Simulation summary

[rev-vdW-DF2 on r2SCAN+rVV10 geometries] single W atom on suspended single-layer InSe with one V_Se in the top face (remark: not checked against measurements; may not be converged; a trap on the path costs more to leave; from below, a trap on the path costs more to leave; the highest hop lies on one face, not in the crossing; assumes that the spin changes freely; leaving the opening costs more): barrier to pass through the sheet from where it lands (from above) = 0.40 eV, barrier to pass through the sheet from where it lands (from below) = 0.23 eV
[DD-PBE0] H interstitial in amorphous In-Ga-Zn-O (In:Ga:Zn = 2:3:1), 174-atom supercell, sample 2, EF at the CBM, referenced to ½H2 (remark: a learned potential made the glass; not checked against measurements): formation energy at the most stable site (charge +1) = -0.93 eV, formation energy at the most stable site (charge -1, counting only the hydride at -1) = -0.07 eV
[rev-vdW-DF2] OH adsorbed on bare θ-TaN(0001), ending in Ta, coverage 1.12 per nm², intact (remark: the surface is metastable, as it has a lower form; at best metastable, as a reacted form is lower in r2SCAN+rVV10): shortest bond from adsorbate O to surface Ta = 2.17 Å
[ωB97M-V//ωB97X-D3(BJ)] the gas-phase dissociation ZrCpH3 → ZrH3 + Cp (remark: not checked against measurements): bond dissociation energy at 0 K = 4.68 eV
[HISS + transition-state theory with r2SCAN prefactors] interstitial H in non-crystalline Ga2O3, mean of the samples (remark: a learned potential made the glass; the activation energy is too high, to judge by measurements): log10 of the defect's diffusivity in cm²/s (at 100 °C, Fermi level at the conduction band minimum, with trapping at charge -1) = -30.1, log10 of the defect's diffusivity in cm²/s (at 200 °C, Fermi level at the conduction band minimum, with trapping at charge -1) = -24.0, log10 of the defect's diffusivity in cm²/s (at 300 °C, Fermi level at the conduction band minimum, with trapping at charge -1) = -20.0, log10 of the defect's diffusivity in cm²/s (at 400 °C, Fermi level at the conduction band minimum, with trapping at charge -1) = -17.2
[r2SCAN+rVV10] single Cu atom on suspended single-layer GaSe with one V_Se in the top face (remark: not checked against measurements; leaving the opening costs more): barrier to pass through the sheet from its deepest site = 1.60 eV
[rev-vdW-DF2//r2SCAN+rVV10] bare Ru(0001), reaction [C8H10N]* + HfCp(NMe2)3 → NMe2* + [C8H10N]Hf(C5H5)(NMe2)2* (HfCp(NMe2)3 = (cyclopentadienyl)tris(dimethylamido)hafnium) at a full inhibitor layer of N,N-dimethylaniline (bound by PhNMe2 → C8H10N* + ½ H2; 1.9 per nm²), 1.57 nm² cell (remark: not checked against measurements; from a constrained structure, not a true saddle): transition-state energy (relative to the separated reactants) = 4.57 eV, activation barrier (from the adsorbed state) = 5.24 eV
[r²SCAN] 180° domain wall parallel to (21-30) in AgI (wurtzite, P6_3mc), IDB* with kinks 2.5 u.c. apart, migration step = shift of the existing kinks (remark: not checked against measurements): wall energy = 22.5 mJ/m², barrier for the whole wall to move one step = 20.9 mJ/m², change in polarization across the wall = 42.5 μC/cm²
[PBEsol + Landauer transport] P at the Σ19 (116)[1-10] symmetric tilt grain boundary in bcc Mo, substituting for Mo, 3.27 solute atoms per nm² (remark: the same calculation in r2SCAN missed its lab check on pure metals' clean boundaries; may not be converged): specific resistance added to the clean boundary's = 0.138 fΩ m², specific resistance = 0.958 fΩ m², mean electron reflection probability = 55.0 %, Landauer conductance per area = 0.5739 ×10¹⁵ S/m²
[GGA-PBEsol] ZrO2 in the polar orthorhombic phase (space group Pca2_1, No. 29) with uncompensated V_O on 3.12% of O sites, 0% biaxially strained (001) film, modeled with a cell of Zr32O62 (remark: not checked against measurements): lattice constant a = 5.254 Å, lattice constant b = 5.052 Å, lattice constant c = 5.049 Å
[binary-encounter-Bethe (BEB) theory on Hartree-Fock orbitals with an ωB97M-V threshold] gaseous SiCl(OEt), name: chloro(ethoxo)silicon (remark: not checked against measurements): total electron-impact ionization cross section at 70 eV = 12.6 Å², total electron-impact ionization cross section at 100 eV = 12.2 Å², total electron-impact ionization cross section at 200 eV = 9.69 Å², total electron-impact ionization cross section at 500 eV = 5.66 Å², total electron-impact ionization cross section at 1000 eV = 3.43 Å²
[r²SCAN] amorphous oxide with a metal composition of In:Ga:Zn = 3:1:1, In atom (neighbours O at 2.20, 2.22, 2.26, 2.28, 2.29, 2.30 and 2.50 Å; nearest metal In at 3.10 Å; 4.39 Å from the defect) at an O vacancy (charge +1; the missing O was bonded to 3 In; nearest metals In at 2.0 Å, In at 2.1 Å, In at 2.3 Å, In at 3.3 Å and Ga at 3.6 Å) (remark: a learned potential made the glass; it may ionize in a larger cell; this form is never the stable one in HSE06): net s spin on the atom (in its PAW sphere) = 0.006 electrons, net p spin on the atom (in its PAW sphere) = 0.000 electrons, net d spin on the atom (in its PAW sphere) = 0.000 electrons
[r²SCAN] amorphous oxide with a metal composition of In:Ga:Zn = 2:1:2, O atom (bonded to 2 In and 1 Ga; 3.12 Å from the defect) at an O vacancy (charge 0; the missing O was bonded to 3 In and 1 Ga; nearest metals Ga at 1.6 Å, In at 1.9 Å, In at 2.4 Å, In at 2.4 Å and Ga at 3.5 Å) (remark: not checked against measurements; a learned potential made the glass; with the core hole its sign may differ): initial-state O 1s binding-energy shift (relative to its element's mean in the defect-free film) = -0.36 eV, initial-state O 1s binding-energy shift (relative to the same atom without the defect) = 0.14 eV
[ωB97M-V//ωB97X-D3(BJ)] the gas-phase ion-pair formation e⁻ + SiOF(OH) → SiOF⁺ + OH⁻ + e⁻ (remark: not checked against measurements): thermochemical threshold energy at 0 K = 13.68 eV
[TASK] indium vacancy with 3 incorporated hydrogen atoms near the interface of amorphous HfO2 on amorphous In3GaZn2O8, at a depth of 3.2 Å in amorphous In3GaZn2O8 from interface 1 (remark: one site in one model; shallow levels aren't counted): stable charge across the gap of amorphous In3GaZn2O8 = 0.00 e
[ωB97M-V//r2SCAN+rVV10] fluorinated alpha-Al2O3(0001), 10.2 F/nm², ligand transfer F* + Al(CH3)3 → CH3* + AlF(CH3)2, which hands CH3 to a top Al atom (originally bonded to 2 O and 2 F), periodic surface cell, 1.37 nm² in area (remark: not checked against measurements; the starting site has a lower form): adsorption energy before reaction (negative if bound) = -1.45 eV, reaction energy (from the separated reactants to the separated products) = -0.48 eV, reaction energy (from the separated reactants to the adsorbed products, before desorption) = -1.64 eV, desorption energy of the gaseous product = 1.16 eV
[r2SCAN+rVV10//rev-vdW-DF2] the reaction CH3CH2CH2CH3* → CH3CH2CH2CH2* + H* on Co/Si-terminated CoSi(100) (remark: not checked against measurements; the slab's lower magnetic state isn't used): reaction energy (each species adsorbed separately) = -0.05 eV
[B2GP-PLYP-D3(BJ)//ωB97X-D3(BJ)] the gas-phase ion-pair formation e⁻ + BF3(NCMe) → BF3⁻ + MeCN⁺ + e⁻, NCMe: acetonitrile (remark: not checked against measurements): thermochemical threshold energy at 0 K = 12.95 eV
[one-shot HSE06 on r2SCAN+rVV10 orbitals and geometries] isolated slab with 6 metal-atom layers built from bulk P21/c Hf0.5Zr0.5O2 in the (-111) orientation, Hf and Zr in alternate planes, bare, doped with 1 La for Hf and 1 interstitial H per 44 Å² cell, dopants in the second cation layer (remark: the same calculation in r2SCAN+rVV10 missed its lab check): segregation energy from the film's middle (negative if favorable) = -0.041 eV per La
[ωB97M-V//ωB97X-D3(BJ)] gas-phase dissociation InCl3(NMe3)⁺ (in loosely held pieces) → InCl2(NMe3)⁺ + Cl (remark: not checked against measurements): dissociation energy at 0 K = 1.87 eV
[PBEsol ΔSCF on r2SCAN+rVV10 geometries] amorphous Si3N4 with areal densities of 4.3 × 10¹⁴ NH2/cm² and 4.3 × 10¹⁴ NH/cm², surface N atom (bonded to H and Si, and to C of the adsorbate; 0.4 Å below the adsorbate-free surface's top heavy atom) beside reacted CO (inserted into a surface Si-N bond), 0.86 nm⁻² coverage (remark: its lab check passed, but had no case like this; one small patch, and a learned potential made the glass; the surface is metastable, as it has a lower form; other products may be lower): core-level N 1s binding energy (from the vacuum level of the adsorbate-free surface, calibrated to one measured line) = 402.78 eV, core-level N 1s binding-energy shift (relative to the substrate's own line) = 1.62 eV
[r²SCAN] wurtzite GaN [P63mc], P on N's site next to interstitial N, charge +1, atom: N with 1 P at 1.74 Å and 3 Ga at 1.97 to 2.05 Å, 1.7 Å from the defect: Bader charge of N (ground state) = -1.77 e, change in the Bader charge of N (from the perfect crystal) = -0.16 e
[GGA-PBEsol] Hf0.5Zr0.5O2 in the tetragonal P42/nmc structure with La replacing 6.25% of the cations, charge-balanced by vacancies on 1.56% of the O sites, epitaxial constraint: polar phase (111), biaxial strain -3%, orientation of lowest energy for this phase, 1 SQS, Hf15Zr15La2O63 (remark: the same calculation in r2SCAN+rVV10 missed its lab check; the tetragonal cell is distorted, and is tetragonal only on average): energy relative to the polar Pca21 film = -55.7 meV per formula unit
[LC-ωPBE-D3(BJ)/SMD//B3LYP-D4 with no outer waters] the aqueous equilibrium [Cu(H2O)6]²⁺ + CHN4⁻ ⇌ [Cu(CHN4)(H2O)4]⁺ + 2 H2O, ligand, in any protonation state: tetrazolate (remark: the same calculation in ωB97M-V/SMD missed its lab check; the method's mean absolute error on like measurements is 8.8 log units): log10 of the binding constant at 25 °C = 11.7
[ωB97M-V//ωB97X-D3(BJ)] loss of Cl⁻ from gaseous POCl3⁻ to give POCl2 (remark: not checked against measurements): dissociation energy at 0 K = 1.75 eV
[LAK on r2SCAN geometries] amorphous oxide with a metal composition of In:Ga:Zn = 5:1:3, Zn atom (bonded to 4 O; 2.82 Å from the defect) at interstitial H (charge -1; as H on metal; nearest metals In at 2.0 Å, In at 2.0 Å, Zn at 2.4 Å, Zn at 2.8 Å and In at 3.6 Å) (remark: such values missed their lab check; a learned potential made the glass; usually not the lowest form at this charge): quadrupole coupling C_Q of ⁶⁷Zn = 20.8 MHz
[r2SCAN+rVV10] wurtzite Al0.75Sc0.25N with 2.08% of the anions replaced by As, zero stress, one Al36Sc12N47As special quasirandom structure (SQS): density = 3.406 g/cm³, effective polar phonon frequency (perpendicular to c) = 615 cm-1, effective polar phonon frequency (along c) = 506 cm-1
[r²SCAN] amorphous InGaZnO4 of low density (5.53 g/cm³), In atom (neighbours O at 2.03, 2.10, 2.13 and 2.18 Å; H at 1.94 Å; nearest metal In at 3.21 Å; 1.94 Å from the defect) at an O vacancy holding one H (charge -1; as H on metal; the missing O was bonded to 3 In and 1 Zn; nearest metals In at 1.7 Å, Zn at 2.0 Å, In at 2.5 Å, In at 2.7 Å and In at 2.8 Å) (remark: not checked against measurements; a learned potential made the glass; it may ionize in a larger cell; metals trap two of the electrons, and in HSE06 such forms are almost never as stable as charge +1; without the cell's charged background, about 0.2 eV higher per unit of positive charge; with the core hole its sign may differ): initial-state In 1s binding-energy shift (relative to its element's mean in the defect-free film) = -0.09 eV, initial-state In 1s binding-energy shift (relative to the same atom without the defect) = -0.07 eV
[ωB97M-V//ωB97X-D3(BJ)] gaseous CuCp(NH3), name: ammine(cyclopentadienyl)copper: C 2p share of the orbital emptied by vertical ionization = 73 %, Cu 3d share of the orbital emptied by vertical ionization = 25 %, root-mean-square radius of the orbital emptied by vertical ionization = 1.8 Å
[HISS] diamond-cubic germanium [Fd-3m, No. 227], Y at a substitutional site, μ_tot(q = +1) = 0 μB, μ_tot(q = 0) = 1 μB (remark: it has rearranged away from the named sites; one charge is never the lowest (negative U)): mass-weighted displacement ΔQ between the charge states (+1/0) = 1.63 amu^½ Å, largest displacement of an atom between the charge states (+1/0) = 0.12 Å
[HSE06-D3//r2SCAN+rVV10] adsorbed SiH2Cl2 on rutile SnO2(110) after fluorination to 4.7 terminal plus 4.7 bridging F per nm², associative (non-dissociative) adsorption at 0.78 nm⁻² (remark: not checked against measurements; depends on the slab's thickness; at best metastable, as a reacted form is lower in r2SCAN+rVV10): adsorption energy (negative if bound) = -0.42 eV
[r2SCAN+rVV10 on rescaled rev-vdW-DF2 geometries] C in place of one Si atom 5.3 Å below the Si-terminated ZrSi2(021) surface, axes c < a < b (remark: the same calculation in rev-vdW-DF2 missed its lab check on pure metals): substitution energy (C taken from gaseous CH4 minus 2 H2, Si returned to solid Si) = 4.53 eV